Q: What does CAM-B3LYP give for β-PbO in Pbcm (+0.8% uniaxial strain along [001])?
A: The calculated band gap is 5.88 eV.
Experiment gives unstrained PbO (orthorhombic, Pbcm) a band gap of 2.7 eV (indirect).

Task: estimate the PBEsol+D3(BJ) result for monoclinic BeAs2 in C2/c (biaxially strained by +1.6% in the (001) plane, cell otherwise fixed).
Answer: calculated band gap 0.27 eV

Task: estimate the HSE06 result for trigonal W2Ru7Co in P3m1.
Answer: net moment 0.16 μB per atom

Q: What does mBEEF give for Fe4PtMn4 in I4/mmm?
A: The calculated band gap is 0.00 eV.

Q: What does mBJ give for CuAu-ordered CuGaTe2?
A: The median energy of the optical transitions is 3.931 eV.

Task: estimate the r2SCAN+rVV10 result for Fe3Au8 in C2/m (spins ferromagnetic) (remark: doubtful: the average over energy may be far from the value at the Fermi level itself, and can even change the other way).
Answer: density of states within about 0.4 eV of the Fermi level 0.516 states/eV per atom

Task: estimate the PBEsol result for tetragonal Fe6CoSi7 in P4/mmm.
Answer: net moment 0.05 μB per atom

Q: What does LDA give for cubic TaNiGa in F-43m (remark: doubtful: the gap is so narrow that the bands may be inverted)?
A: The mean electron mass is 0.23 electron masses.

Q: What does LDA (VWN) give for tetragonal MnNiS2 in P-4m2?
A: The density of states within about 0.2 eV of the Fermi level is 0.577 states/eV per atom and the mean Fermi velocity is 2.926 10⁵ m/s.

Task: estimate the r2SCAN result for Ni3Sn-type Ni3In (under 4 GPa).
Answer: lattice constant a 5.245 Å, lattice constant c 4.159 Å, density 9.751 g/cm³, mean distance to the nearest neighbour 2.503 Å, shortest distance from Ni to its first shell of neighbours 2.463 Å and longest distance from Ni to its first shell of neighbours 2.781 Å
Experiment gives Ni3In (Ni3Sn type, P63/mmc) at ambient pressure a = 5.32 Å.

Q: What does PET-OMat-S (machine-learned potential) give for orthorhombic IrCuAl2 in Cmme (-1.6% uniaxial strain parallel to [010])?
A: The volume is 13.5 Å³ per atom.

Task: estimate the rMS-RPBEl result for tetragonal Sr2TeSe2 in I4/mmm (under 1 GPa).
Answer: volume 31.4 Å³ per atom